Calculated properties

| compound | symmetry | system | theory | E_surf [J m-2] |
|---|---|---|---|---|
| manganese platinum germanide (MnPt7Ge2) | I4/mmm | (100) slab, film 7.9 angstroms in thickness | MACE-MPA-0 (machine-learned potential) | 1.61 |